HSE06 predicts that Li2PdGa (space group F-43m) (remark: not checked against measurements) has a ballistic conductance per area (across the (001) plane) of 0.942 ×10¹⁵ S/m², a ballistic conductance per area (across the (110) plane) of 0.895 ×10¹⁵ S/m², a ballistic conductance per area (across the (111) plane) of 0.915 ×10¹⁵ S/m² and a ballistic conductance per area (mean over all planes) of 0.916 ×10¹⁵ S/m². r2SCAN predicts that L12 LiAl₃ (crystal structure from r2SCAN) has a ballistic conductance per area (across the (001) plane) of 0.916 ×10¹⁵ S/m², a ballistic conductance per area (across the (110) plane) of 0.923 ×10¹⁵ S/m² and a ballistic conductance per area (across the (111) plane) of 0.900 ×10¹⁵ S/m². LAK gives auricupride (AuCu₃) (crystal structure from r2SCAN) a ballistic conductance per area (across the (001) plane) of 0.806 ×10¹⁵ S/m², a ballistic conductance per area (across the (110) plane) of 0.860 ×10¹⁵ S/m² and a ballistic conductance per area (across the (111) plane) of 0.856 ×10¹⁵ S/m². PBEsol gives SnNi₂Sc₂ (space group P4/mbm) (crystal structure from r2SCAN) a ballistic conductance per area (across the (001) plane) of 0.752 ×10¹⁵ S/m², a ballistic conductance per area (across the (100) plane) of 0.453 ×10¹⁵ S/m², a ballistic conductance per area (across the (110) plane) of 0.441 ×10¹⁵ S/m², a ballistic conductance per area (across the (101) plane) of 0.752 ×10¹⁵ S/m² and a ballistic conductance per area (across the (111) plane) of 0.736 ×10¹⁵ S/m². HSE06 predicts that Ni₄CaB (space group P6/mmm) (crystal structure from r2SCAN) has a ballistic conductance per area (across the (0001) plane) of 0.378 ×10¹⁵ S/m², a ballistic conductance per area (across the (10-10) plane) of 0.410 ×10¹⁵ S/m², a ballistic conductance per area (across the (11-20) plane) of 0.410 ×10¹⁵ S/m² and a ballistic conductance per area (across the (10-11) plane) of 0.427 ×10¹⁵ S/m². LAK gives Tl₃Lu₅ (space group P6₃/mcm) (crystal structure from r2SCAN) a ballistic conductance per area (across the (0001) plane) of 0.237 ×10¹⁵ S/m², a ballistic conductance per area (across the (10-10) plane) of 0.253 ×10¹⁵ S/m², a ballistic conductance per area (across the (11-20) plane) of 0.258 ×10¹⁵ S/m² and a ballistic conductance per area (across the (10-11) plane) of 0.261 ×10¹⁵ S/m². r2SCAN predicts that AuCu3-type In₃Y (crystal structure from r2SCAN) has a ballistic conductance per area (across the (001) plane) of 0.666 ×10¹⁵ S/m², a ballistic conductance per area (across the (110) plane) of 0.665 ×10¹⁵ S/m² and a ballistic conductance per area (across the (111) plane) of 0.653 ×10¹⁵ S/m². LAK gives LaPt4In (space group F-43m) (r2SCAN structure) a ballistic conductance per area (across the (001) plane) of 0.355 ×10¹⁵ S/m², a ballistic conductance per area (across the (110) plane) of 0.366 ×10¹⁵ S/m² and a ballistic conductance per area (across the (111) plane) of 0.361 ×10¹⁵ S/m². PBEsol predicts that C36 Zn₂Nb (space group P6₃/mmc) (crystal structure from r2SCAN) has a ballistic conductance per area (across the (0001) plane) of 0.233 ×10¹⁵ S/m², a ballistic conductance per area (across the (10-10) plane) of 0.227 ×10¹⁵ S/m², a ballistic conductance per area (across the (11-20) plane) of 0.232 ×10¹⁵ S/m² and a ballistic conductance per area (across the (10-11) plane) of 0.228 ×10¹⁵ S/m². PBEsol gives Ru₃LaB₂ (space group P6/mmm) (crystal structure from r2SCAN) a ballistic conductance per area (across the (0001) plane) of 0.746 ×10¹⁵ S/m², a ballistic conductance per area (across the (10-10) plane) of 0.629 ×10¹⁵ S/m², a ballistic conductance per area (across the (11-20) plane) of 0.625 ×10¹⁵ S/m² and a ballistic conductance per area (across the (10-11) plane) of 0.757 ×10¹⁵ S/m². r2SCAN with spin–orbit coupling predicts that AlPtY (space group Pnma) (geometry optimized at the r²SCAN level, axis convention b < a < c) has a ballistic conductance per area (across the (001) plane) of 0.238 ×10¹⁵ S/m², a ballistic conductance per area (across the (100) plane) of 0.365 ×10¹⁵ S/m², a ballistic conductance per area (across the (010) plane) of 0.393 ×10¹⁵ S/m², a ballistic conductance per area (across the (110) plane) of 0.397 ×10¹⁵ S/m², a ballistic conductance per area (across the (101) plane) of 0.334 ×10¹⁵ S/m² and a ballistic conductance per area (across the (011) plane) of 0.361 ×10¹⁵ S/m². LAK predicts that Pt₂Ca (space group P6₃/mmc) (crystal structure from r2SCAN) has a ballistic conductance per area (across the (0001) plane) of 0.310 ×10¹⁵ S/m², a ballistic conductance per area (across the (10-10) plane) of 0.348 ×10¹⁵ S/m², a ballistic conductance per area (across the (11-20) plane) of 0.361 ×10¹⁵ S/m² and a ballistic conductance per area (across the (10-11) plane) of 0.352 ×10¹⁵ S/m². r2SCAN with spin–orbit coupling predicts that PtY₂ (space group Pnma) (geometry optimized at the r²SCAN level, axis convention b < a < c) has a ballistic conductance per area (across the (001) plane) of 0.261 ×10¹⁵ S/m², a ballistic conductance per area (across the (100) plane) of 0.219 ×10¹⁵ S/m², a ballistic conductance per area (across the (010) plane) of 0.393 ×10¹⁵ S/m², a ballistic conductance per area (across the (110) plane) of 0.350 ×10¹⁵ S/m², a ballistic conductance per area (across the (101) plane) of 0.240 ×10¹⁵ S/m² and a ballistic conductance per area (across the (011) plane) of 0.373 ×10¹⁵ S/m². r2SCAN with spin–orbit coupling predicts that Ga₂La (space group P6/mmm) (crystal structure from r2SCAN) (remark: the lattice has imaginary phonons at 295 K in one or more functionals) has a ballistic conductance per area (across the (0001) plane) of 0.325 ×10¹⁵ S/m², a ballistic conductance per area (across the (10-10) plane) of 0.426 ×10¹⁵ S/m², a ballistic conductance per area (across the (11-20) plane) of 0.425 ×10¹⁵ S/m² and a ballistic conductance per area (across the (10-11) plane) of 0.401 ×10¹⁵ S/m². LAK predicts that InBa (space group Cmcm) (r²SCAN geometry, c < a < b setting) has a ballistic conductance per area (across the (001) plane) of 0.123 ×10¹⁵ S/m², a ballistic conductance per area (across the (100) plane) of 0.126 ×10¹⁵ S/m², a ballistic conductance per area (across the (010) plane) of 0.112 ×10¹⁵ S/m², a ballistic conductance per area (across the (110) plane) of 0.127 ×10¹⁵ S/m², a ballistic conductance per area (across the (101) plane) of 0.134 ×10¹⁵ S/m² and a ballistic conductance per area (across the (011) plane) of 0.124 ×10¹⁵ S/m². HSE06 predicts that RhMg₂ (space group I4/mmm) (remark: not checked against measurements) has a ballistic conductance per area (across the (001) plane) of 0.652 ×10¹⁵ S/m², a ballistic conductance per area (across the (100) plane) of 0.561 ×10¹⁵ S/m², a ballistic conductance per area (across the (110) plane) of 0.490 ×10¹⁵ S/m², a ballistic conductance per area (across the (101) plane) of 0.551 ×10¹⁵ S/m², a ballistic conductance per area (across the (111) plane) of 0.513 ×10¹⁵ S/m² and a ballistic conductance per area (mean over all planes) of 0.571 ×10¹⁵ S/m². PBEsol predicts that Re2C (space group P63/mmc) (r2SCAN structure) has a ballistic conductance per area (across the (0001) plane) of 0.914 ×10¹⁵ S/m², a ballistic conductance per area (across the (10-10) plane) of 0.510 ×10¹⁵ S/m², a ballistic conductance per area (across the (11-20) plane) of 0.506 ×10¹⁵ S/m² and a ballistic conductance per area (across the (10-11) plane) of 0.570 ×10¹⁵ S/m². LAK predicts that Ni₄Sc₃Ge₄ (space group Immm) (relaxed using the r2SCAN functional, a the shortest axis and c the longest) has a ballistic conductance per area (across the (111) plane) of 0.344 ×10¹⁵ S/m². r2SCAN with spin–orbit coupling predicts that SnGaCa (space group P6₃/mmc) (crystal structure from r2SCAN) has a ballistic conductance per area (across the (0001) plane) of 0.0799 ×10¹⁵ S/m², a ballistic conductance per area (across the (10-10) plane) of 0.0704 ×10¹⁵ S/m², a ballistic conductance per area (across the (11-20) plane) of 0.0681 ×10¹⁵ S/m² and a ballistic conductance per area (across the (10-11) plane) of 0.0716 ×10¹⁵ S/m². LAK gives Sn₄Li₅Na₂ (space group R3̄m) (crystal structure from r2SCAN) a ballistic conductance per area (across the (0001) plane) of 0.0456 ×10¹⁵ S/m², a ballistic conductance per area (across the (10-10) plane) of 0.255 ×10¹⁵ S/m², a ballistic conductance per area (across the (11-20) plane) of 0.257 ×10¹⁵ S/m² and a ballistic conductance per area (across the (10-11) plane) of 0.255 ×10¹⁵ S/m². r2SCAN predicts that Hg₃Zr (space group Pm3̄m) (crystal structure from r2SCAN) (remark: the lattice has imaginary phonons at 295 K in one or more functionals) has a ballistic conductance per area (across the (001) plane) of 0.616 ×10¹⁵ S/m², a ballistic conductance per area (across the (110) plane) of 0.654 ×10¹⁵ S/m² and a ballistic conductance per area (across the (111) plane) of 0.663 ×10¹⁵ S/m². r2SCAN predicts that Hf5NiSn3 (space group P63/mcm) (r2SCAN structure) has a ballistic conductance per area (across the (0001) plane) of 0.636 ×10¹⁵ S/m², a ballistic conductance per area (across the (10-10) plane) of 0.325 ×10¹⁵ S/m², a ballistic conductance per area (across the (11-20) plane) of 0.327 ×10¹⁵ S/m² and a ballistic conductance per area (across the (10-11) plane) of 0.536 ×10¹⁵ S/m². r2SCAN gives Cu₄Sc₃Ge₄ (space group Immm) (relaxed using the r2SCAN functional, a the shortest axis and c the longest) a ballistic conductance per area (across the (001) plane) of 0.179 ×10¹⁵ S/m², a ballistic conductance per area (across the (100) plane) of 0.291 ×10¹⁵ S/m², a ballistic conductance per area (across the (010) plane) of 0.252 ×10¹⁵ S/m², a ballistic conductance per area (across the (110) plane) of 0.297 ×10¹⁵ S/m², a ballistic conductance per area (across the (101) plane) of 0.285 ×10¹⁵ S/m² and a ballistic conductance per area (across the (011) plane) of 0.250 ×10¹⁵ S/m². r2SCAN with spin–orbit coupling gives Bi₄Cd₃Ba₂ (space group Cmce) (r²SCAN meta-GGA geometry, axes labelled b, c, a from longest to shortest) (remark: without dispersion, so weakly bound layers or chains may lie too far apart) a ballistic conductance per area (across the (001) plane) of 0.0766 ×10¹⁵ S/m², a ballistic conductance per area (across the (100) plane) of 0.261 ×10¹⁵ S/m², a ballistic conductance per area (across the (010) plane) of 0.0599 ×10¹⁵ S/m², a ballistic conductance per area (across the (110) plane) of 0.245 ×10¹⁵ S/m², a ballistic conductance per area (across the (101) plane) of 0.221 ×10¹⁵ S/m² and a ballistic conductance per area (across the (011) plane) of 0.0743 ×10¹⁵ S/m². HSE06 gives Ti3AlC2 (space group P63/mmc) (remark: not checked against measurements) a ballistic conductance per area (across the (0001) plane) of 0.173 ×10¹⁵ S/m², a ballistic conductance per area (across the (10-10) plane) of 0.452 ×10¹⁵ S/m², a ballistic conductance per area (across the (11-20) plane) of 0.438 ×10¹⁵ S/m², a ballistic conductance per area (across the (10-11) plane) of 0.449 ×10¹⁵ S/m² and a ballistic conductance per area (mean over all planes) of 0.374 ×10¹⁵ S/m². r2SCAN predicts that CuZr₂Si₄ (space group Cmcm) (r²SCAN geometry, c < a < b setting) has a ballistic conductance per area (across the (001) plane) of 0.355 ×10¹⁵ S/m², a ballistic conductance per area (across the (100) plane) of 0.401 ×10¹⁵ S/m², a ballistic conductance per area (across the (010) plane) of 0.170 ×10¹⁵ S/m², a ballistic conductance per area (across the (110) plane) of 0.400 ×10¹⁵ S/m², a ballistic conductance per area (across the (101) plane) of 0.337 ×10¹⁵ S/m² and a ballistic conductance per area (across the (011) plane) of 0.355 ×10¹⁵ S/m². TASK gives Pd₂Nb (space group Immm) (remark: not checked against measurements) a ballistic conductance per area (across the (001) plane) of 0.594 ×10¹⁵ S/m², a ballistic conductance per area (across the (100) plane) of 1.04 ×10¹⁵ S/m², a ballistic conductance per area (across the (010) plane) of 0.901 ×10¹⁵ S/m², a ballistic conductance per area (across the (110) plane) of 1.01 ×10¹⁵ S/m², a ballistic conductance per area (across the (101) plane) of 1.02 ×10¹⁵ S/m² and a ballistic conductance per area (across the (011) plane) of 0.857 ×10¹⁵ S/m². PBEsol gives CaIn (space group I4/mmm) (r2SCAN structure) a ballistic conductance per area (across the (001) plane) of 0.501 ×10¹⁵ S/m², a ballistic conductance per area (across the (100) plane) of 0.234 ×10¹⁵ S/m², a ballistic conductance per area (across the (110) plane) of 0.253 ×10¹⁵ S/m², a ballistic conductance per area (across the (101) plane) of 0.419 ×10¹⁵ S/m² and a ballistic conductance per area (across the (111) plane) of 0.383 ×10¹⁵ S/m². PBEsol gives B2 YCd (space group Pm-3m) (r2SCAN structure) a ballistic conductance per area (across the (001) plane) of 0.568 ×10¹⁵ S/m², a ballistic conductance per area (across the (110) plane) of 0.615 ×10¹⁵ S/m² and a ballistic conductance per area (across the (111) plane) of 0.604 ×10¹⁵ S/m². r2SCAN with spin–orbit coupling gives NbO (niobium monoxide) (space group Pm3̄m) (crystal structure from r2SCAN) a ballistic conductance per area (across the (001) plane) of 0.682 ×10¹⁵ S/m², a ballistic conductance per area (across the (110) plane) of 0.664 ×10¹⁵ S/m² and a ballistic conductance per area (across the (111) plane) of 0.647 ×10¹⁵ S/m². HSE06 gives CaPb (space group P4/mmm) (r2SCAN structure) (remark: the lattice has imaginary phonons at 295 K in one or more functionals) a ballistic conductance per area (across the (001) plane) of 0.216 ×10¹⁵ S/m², a ballistic conductance per area (across the (100) plane) of 0.557 ×10¹⁵ S/m², a ballistic conductance per area (across the (110) plane) of 0.648 ×10¹⁵ S/m², a ballistic conductance per area (across the (101) plane) of 0.489 ×10¹⁵ S/m² and a ballistic conductance per area (across the (111) plane) of 0.602 ×10¹⁵ S/m². r2SCAN with spin–orbit coupling predicts that Cu₄Nb₅Si₄ (space group I4/m) (crystal structure from r2SCAN) has a ballistic conductance per area (across the (001) plane) of 0.297 ×10¹⁵ S/m², a ballistic conductance per area (across the (100) plane) of 0.243 ×10¹⁵ S/m², a ballistic conductance per area (across the (110) plane) of 0.247 ×10¹⁵ S/m², a ballistic conductance per area (across the (101) plane) of 0.292 ×10¹⁵ S/m² and a ballistic conductance per area (across the (111) plane) of 0.288 ×10¹⁵ S/m².